DFT results

HSE06-D3(BJ)//r2SCAN+rVV10 with a ωB97M-V cluster correction predicts that the etch step (*N)2(*NH)SiF + HF(g) → (*N)2SiF2···*NH2 (HF adding across the Si-N back bond (to *NH); biaxially strained by +4%) on β-Si₃N₄(0001) with a mixed termination of 6.0 NH₂ nm⁻² and 6.0 NH nm⁻² (simulation cell of 1.62 nm²) (remark: r2SCAN+rVV10 missed its lab check on barriers; a higher saddle may lie on the way) has an energy barrier from the adsorbed reactants to the transition state of 1.27 eV, an energy of the transition state with respect to the infinitely separated reactants of 0.59 eV and a reverse barrier of 0.44 eV.